Computed values

When HgY2I6 (space group P-31m) is calculated with HSE06, the theoretical least direct gap is 2.95 eV, the theoretical band gap with spin-orbit coupling is 2.49 eV and the theoretical least direct gap with spin-orbit coupling is 2.93 eV.